| Compound | Space group | Case | Functional | Result |
|---|---|---|---|---|
| BaSrTl4S4 | P2/m | - | r2SCAN+rVV10 | density 6.498 g/cm³; mean distance to the nearest neighbour 2.967 Å; lattice constant a 7.472 Å; lattice constant b 4.302 Å; lattice constant c 9.637 Å; β of the conventional cell 105.0 ° |
| HNaSb$_2$Sr$_3$ | No. 71 | - | DFT (PBEsol) | elastic Debye temperature 259.4 K |
| IrSrZn$_2$ | No. 166 | (10$\bar{1}$0) slab, thickness t = 9.9 Å | DFT (PBEsol) | surface energy 1.31 J/m2 |
| MgPt$_2$Sc$_2$ | No. 127 | - | DFT (PBEsol) | energy of formation -0.99 eV/atom |